Formula	Space group	Theory	Remark	ω_max(Γ) [cm-1]
HgZnS2	P3m1	Stillinger-Weber (force field)	without LO-TO splitting	449
Cd₂AsCl	#166	PBE	without LO-TO splitting	152
Nb₄CN₃	#65	PBE	without LO-TO splitting	680
KInS2	R-3m	PBE	without LO-TO splitting	271